Calculated properties

1. copper (Cu) [Fm-3m], (100) cleavage through a layer of substitutional Ag on Cu sites, Ag areal density 3.92 nm⁻², i.e. 1 per 4 in-plane primitive cells, uncharged cell, interlayer spacing 1.79 Å at the cut: PBEsol on rescaled r²SCAN geometries (remark: the same calculation in r2SCAN missed its lab check) change in the relaxed work of separation per Ag atom (its segregation energy from the crystal to the new surface, negative if it embrittles) -0.61 eV, relative change in the relaxed work of separation (from the pure crystal's) -10.6 %